| compound | space group | system | functional | remark | result |
|---|---|---|---|---|---|
| tantalum heminitride (Ta2N) | P-31m | Ga substitutional on Ta | optB86b-vdW on r²SCAN geometries | not checked against measurements | solution energy (against bulk Ga and bulk Ta) 2.46 eV |
| adsorbate-free W(110) | - | one impact of a neutral 5 eV H atom, incident at 90° to the surface plane, undeflected path 0.87 and 0.84 Å from W atoms at the top and 2.1 Å below it, respectively, target temperature 0 K, depth increasing inward from the highest host atom | r²SCAN molecular dynamics | one trajectory, not a mean; leaves out the loss to the electrons, which may be larger | kinetic energy of the slab (at 0.3 fs) 0.00 eV; kinetic energy of the slab (at 2.1 fs) 0.00 eV; kinetic energy of the slab (at 3.8 fs) 0.00 eV; kinetic energy of the slab (at 5.7 fs) 0.00 eV; kinetic energy of the slab (at 6 fs) 0.01 eV; kinetic energy of the slab (at 7.8 fs) 0.05 eV |
| the aqueous cleavage of the Si-N bond of Si(NH2)F2-N(SiH3)2 (a cluster model of silicon nitride) by HO2⁻ (keeping its O-O bond) | - | 3 further explicit waters, etchant at 1 mol/L, associative path | ωB97M-V/SMD//B3LYP-D4 | this method missed its lab check; no saddle was found, so a constrained structure stands in for it | electronic energy of the first transition state relative to the separated reactants (Si-O forms) -26.7 kJ/mol |
| amorphous In-Ga-Zn oxide (In:Ga:Zn = 2:3:1) | - | Ga atom (bonded to 4 O and 1 H; to 5 O without the defect; 1.85 Å from the defect) at interstitial H (charge -1; as H on metal; nearest metals In at 1.8 Å, Ga at 1.9 Å, In at 2.5 Å, Zn at 2.6 Å and In at 3.2 Å) | HSE06 on r²SCAN geometries | such values missed their lab check; a learned potential made the glass; usually not the lowest form at this charge | quadrupole coupling C_Q of ⁷¹Ga 28.3 MHz |
| wet-etch step in which aqueous OH⁻ breaks the Ge-Si bond of the SiGe cluster model GeH2(SiH3)-SiH3 | - | explicit solvation by 2 extra waters, 1 molar etchant, direct channel, not via an adduct | ωB97M-V/C-PCM//B3LYP-D4 | this method missed its lab check; the change with temperature is unreliable; ωB97M-V's barriers for Ge and SiGe are far above those from measured etch rates | log10 of the Eyring rate per bond in s⁻¹ (80 °C, 1 mol/L of etchant) -2.8 |
| IrSi | Pnma | Be on Si's site, rich limits set by the pure elements or spontaneous vacancies, ignoring other compounds | RPBE on r²SCAN geometries | not checked against measurements | solution energy (Ir-rich, Be from bulk Be) -0.21 eV; solution energy (Si-rich, Be from bulk Be) 1.12 eV |
| bare (001) surface of monoclinic HfO2 | - | F atom (bonded to Si, and to Hf of the surface; F-Si 1.71 Å, F-surface Hf 2.20 Å) of intact adsorbed SiF4, adsorbed at a surface density of 0.95 × 10¹⁴ per cm² | r²SCAN ΔSCF on r²SCAN+rVV10 geometries | not checked against measurements; the surface is metastable, as it has a lower form; at best metastable, as a reacted form is lower; a bond of the surface opens | core-level F 1s binding-energy shift (relative to F bonded to Si in gaseous SiF4) -1.41 eV; initial-state part of the F 1s shift (relative to F bonded to Si in gaseous SiF4) 0.78 eV; final-state (screening) part of the F 1s shift (relative to F bonded to Si in gaseous SiF4) -2.19 eV |
| reaction of In(CH3)2F with HF to form In(CH3)F2 and CH4 in the gas phase | - | - | ωB97M-V//ωB97X-D3(BJ) | - | Eckart tunneling factor at the highest transition state (100 °C) 2.1; Eckart tunneling factor at the highest transition state (200 °C) 1.6; Eckart tunneling factor at the highest transition state (300 °C) 1.4; Eckart tunneling factor at the highest transition state (400 °C) 1.3 |
| SiO2(101) (α-cristobalite, single SiOH: 4.9 nm⁻²) | - | adsorbed product of the step O-Sb(OEt)2* + H2O → O-Sb(OH)(OEt)* + EtOH (earlier: Sb(OEt)3 binds at O-H and loses OEt as EtOH), adsorbed at a surface density of 0.61 × 10¹⁴ per cm² | r²SCAN on r²SCAN+rVV10 geometries | the product may have lower forms | shift of the vacuum level by the adsorbate (relative to the adsorbate-free surface) -0.57 eV |
| Fe2 adsorbed on single-layer 1T-HfS2 | - | adsorption only, no surface reaction | r²SCAN+rVV10 | this method missed its lab check; rests on an intact structure that is metastable against reacting with the surface | energy of the heaped or upright form less the flat-lying form 0.98 eV |
| 4H-carborundum | - | Ti-H pair (Ti_{Si}–H_{i}), 4H polytype, charge 0, spin 1/2, on the quasi-cubic site of Si, about Cs symmetry, nucleus: Si with 4 C at 1.83 to 1.90 Å, 3.16 Å from the atom with the most spin, mean of 2 alike | r²SCAN on HSE06 geometries | this charge is never the stable one | net spin on the atom (in its Voronoi cell) 0.004 electrons |
| bare Cu(111) slab | - | In atom (bonded to 3 C, and to 3 Cu of the surface) of intact adsorbed (3-dimethylaminopropyl)dimethylindium, adsorbed at a surface density of 1.14 × 10¹⁴ per cm² | r²SCAN on r²SCAN+rVV10 geometries | partly dissociated, with a bond stretched by over 18%; at best metastable, as a reacted form is lower | Bader charge of In (ground state) 1.02 e; Bader charge of In (with the core hole, counting its charge) 1.17 e; adsorbate's gain of Bader electrons with the core hole (which overstates the charge transfer) 0.76 |
| a Ga vacancy near the interface of pseudomorphic Al0.25Ga0.75N on GaN(0001) | - | 1.6 Å into the GaN from interface 2, the N face, (000-1), of GaN against Al0.25Ga0.75N, at a site bonded to 4 N, Fermi level at the VBM of GaN, against α-Ga | HSE06 | one site in one model; the defect moves or rebonds away from this site; a hybrid's energy for a metal is a doubtful reference; not checked against measurements | formation energy (charge +4) 5.24 eV; formation energy (charge +3) 5.28 eV; formation energy (charge +2) 6.29 eV |
| solid Hf(C14H25N2)2(NMe2)2 (C14H25N2 has SMILES CC(=NC1CCCCC1)[N-]C1CCCCC1) | - | hypothetical molecular crystal isostructural with its zirconium counterpart, space group P21/c, 4 formula units per primitive cell | rev-vdW-DF2 | this method missed its lab check on differences between like compounds; this functional's sublimation energies depend on the pseudopotentials | static sublimation energy (no vibrations) 182.8 kJ/mol; sublimation enthalpy at 298 K (estimated as the static energy minus 2RT) 177.9 kJ/mol; energy to separate the crystal into unrelaxed molecules 192.1 kJ/mol; energy change of a free molecule on relaxing from its shape in the crystal -9.3 kJ/mol |
| amorphous In2O3 | - | O atom (bonded to 4 In at 2.11 to 2.26 Å) (the higher in coupling of 2 such), defect-free, quenched sample 6 | LAK on r²SCAN geometries | such values missed their lab check; a learned potential made the glass | quadrupole coupling C_Q of ¹⁷O -0.98 MHz |
| Ga3AlP4 | P-43m | Pd on Ga's site, an ordered alloy | DD-RSH-CAM | less sure for a partly filled d or f shell; a charge may not be stable | transition level above valence band (-2/-3) 2.32 eV; transition level below conduction band (-2/-3) 0.06 eV |